DFT results

Q: What does DFT (PBEsol) give for NiCoRu2 [P3m1, trigonal]?
A: The calculated density is 11.00 g/cm³, the avg. NN distance rNN is 2.492 Å, the unit-cell parameter a is 2.625 Å, the cell length c is 8.093 Å and the average nearest-neighbor distance at the 12-coordinate Ru site is 2.595 Å.

Task: estimate the DFT (PBE) result for AlInPAs [P3m1, trigonal].
Answer: calculated density 4.130 g/cm³, avg. NN distance rNN 2.488 Å, unit-cell parameter a 4.114 Å, cell length c 20.39 Å and average nearest-neighbor distance at the 4-coordinate Al site 2.474 Å

Q: What does DFT (PBE) give for K4CrPtF12 [R-3m]?
A: The calculated density is 3.487 g/cm³, the avg. NN distance rNN is 2.142 Å, the unit-cell parameter a is 5.961 Å and the average nearest-neighbor distance at the 6-coordinate Cr site is 1.844 Å.

Q: What does DFT (PBE) give for Ga4NAs3 [I-42m]?
A: The calculated density is 5.352 g/cm³, the avg. NN distance rNN is 2.201 Å, the unit-cell parameter a is 5.466 Å, the cell length c is 10.75 Å and the average nearest-neighbor distance at the 4-coordinate N site is 2.033 Å.

Q: What does DFT (PBE) give for Al3Ga4N3As4 [R3m, rhombohedral]?
A: The calculated density is 4.630 g/cm³, the avg. NN distance rNN is 2.139 Å, the unit-cell parameter a is 3.686 Å, the cell length c is 64.14 Å and the average nearest-neighbor distance at the 4-coordinate N site is 2.122 Å.

Task: estimate the DFT (PBEsol) result for Ga4AsSb3 [R3m, rhombohedral].
Answer: calculated density 5.509 g/cm³, avg. NN distance rNN 2.571 Å, unit-cell parameter a 4.249 Å, cell length c 41.60 Å and average nearest-neighbor distance at the 4-coordinate Ga site 2.602 Å

Task: estimate the DFT (PBEsol) result for TiHfMg2O6 [Fm-3m, cubic].
Answer: calculated density 5.066 g/cm³, avg. NN distance rNN 2.096 Å, unit-cell parameter a 7.864 Å and average nearest-neighbor distance at the 12-coordinate Mg site 2.781 Å

Task: estimate the DFT (PBEsol) result for Ga2Ca [P6/mmm, hexagonal].
Answer: calculated density 4.654 g/cm³ and avg. NN distance rNN 2.728 Å

Q: What does r2SCAN meta-GGA give for Hf4S5TeSe2 [Cm]?
A: The calculated density is 6.404 g/cm³, the avg. NN distance rNN is 2.598 Å, the unit-cell parameter a is 12.93 Å, the cell length b is 7.517 Å, the cell length c is 7.483 Å and the β (conventional cell) is 124.2 °.

Q: What does DFT (PBE) give for Ga4Ni3 [C2/m, monoclinic]?
A: The calculated density is 7.291 g/cm³, the avg. NN distance rNN is 2.437 Å, the unit-cell parameter a is 11.62 Å, the cell length b is 3.849 Å, the cell length c is 4.829 Å and the β (conventional cell) is 106.3 °.

In experiments on CuGaO2 (R-3m), the density is 6.034 g/cm³ (X-ray).
Q: What does PBE+D3(BJ) give for 2H delafossite copper gallium oxide?
A: The calculated density is 6.147 g/cm³, the avg. NN distance rNN is 1.898 Å, the unit-cell parameter a is 2.990 Å, the cell length c is 11.53 Å and the min. NN distance for Cu is 1.862 Å.

Task: estimate the PBE+D3(BJ) result for In2B3N4P [R3m].
Answer: calculated density 5.703 g/cm³, avg. NN distance rNN 1.767 Å, unit-cell parameter a 2.783 Å, cell length c 45.46 Å and first-shell ⟨d⟩ at the In site 2.118 Å

Q: What does DFT (PBE) give for BaSrNb2O6 [P4/mmm]?
A: The calculated density is 6.145 g/cm³, the avg. NN distance rNN is 2.212 Å, the unit-cell parameter a is 5.791 Å, the cell length c is 4.083 Å and the average nearest-neighbor distance at the 6-coordinate Nb site is 2.046 Å.

Q: What does PBE+D3(BJ) give for VTlP2Br2 [P-6m2, hexagonal]?
A: The calculated density is 5.732 g/cm³, the avg. NN distance rNN is 2.666 Å, the unit-cell parameter a is 3.698 Å, the cell length c is 11.67 Å and the average nearest-neighbor distance at the 6-coordinate Tl site is 3.032 Å.

Q: What does rVV10 give for Al2NCl [P3m1, trigonal]?
A: The calculated density is 2.295 g/cm³, the avg. NN distance rNN is 2.178 Å, the unit-cell parameter a is 3.167 Å, the cell length c is 34.46 Å and the average nearest-neighbor distance at the 3-coordinate Al site is 2.178 Å.

Q: What does DFT (PBEsol) give for LiFeMn2O6 [R3]?
A: The calculated density is 4.876 g/cm³, the avg. NN distance rNN is 1.868 Å, the unit-cell parameter a is 4.845 Å, the cell length c is 13.50 Å and the average nearest-neighbor distance at the 3-coordinate Li site is 1.960 Å.

Task: estimate the DFT (PBEsol) result for AgAu2Pt [F-43m].
Answer: calculated density 17.65 g/cm³, avg. NN distance rNN 2.771 Å, unit-cell parameter a 6.400 Å and average nearest-neighbor distance at the 8-coordinate Pt site 2.771 Å

Measurements on Cs2PtCl6 (Fm-3m) find a density of 4.197 g/cm³ and a = 10.215 Å (cubic).
Q: What does DFT (PBEsol) give for vacancy-ordered double perovskite cesium hexachloroplatinate?
A: The calculated density is 4.240 g/cm³, the avg. NN distance rNN is 2.610 Å, the unit-cell parameter a is 10.18 Å and the average nearest-neighbor distance at the 6-coordinate Pt site is 2.325 Å.

Q: What does DFT (PBE) give for Ga4Mn [Im-3m, cubic] (-3% uniaxial strain along [110])?
A: The calculated density is 6.359 g/cm³, the avg. NN distance rNN is 2.414 Å, the minimum first-shell distance around Ga is 2.391 Å, the first-shell Ga bond distance (max.) is 2.448 Å and the mean transverse normal strain is 0.736 %.

Q: What does DFT (PBE) give for antiperovskite GaFe3N (spins alternating (111) planes)?
A: The calculated density is 7.661 g/cm³ and the avg. NN distance rNN is 2.050 Å.

Q: What does DFT (PBEsol) give for NiPd3Si4 [R3, rhombohedral]?
A: The calculated density is 7.630 g/cm³, the avg. NN distance rNN is 2.459 Å, the unit-cell parameter a is 6.774 Å, the cell length c is 8.056 Å and the average nearest-neighbor distance at the 13-coordinate Pd site is 2.728 Å.

Q: What does DFT (PBEsol) give for AlGa2N3 [Immm, orthorhombic]?
A: The calculated density is 6.376 g/cm³, the avg. NN distance rNN is 2.066 Å, the unit-cell parameter a is 2.947 Å, the cell length b is 4.166 Å, the cell length c is 8.844 Å and the average nearest-neighbor distance at the 6-coordinate Ga site is 2.096 Å.

Task: estimate the PBE+D3(BJ) result for SnCl4 (tin tetrachloride) [P2/c, monoclinic].
Answer: calculated density 3.209 g/cm³, unit-cell parameter a 6.327 Å, cell length b 7.238 Å, cell length c 6.206 Å, β (conventional cell) 108.4 ° and average nearest-neighbor distance at the 6-coordinate Sn site 2.492 Å

Q: What does DFT (PBEsol) give for MgCu3PdV3 [P4mm, tetragonal]?
A: The calculated density is 7.430 g/cm³, the avg. NN distance rNN is 2.570 Å, the unit-cell parameter a is 3.769 Å, the cell length c is 7.462 Å and the average nearest-neighbor distance at the 12-coordinate Mg site is 2.683 Å.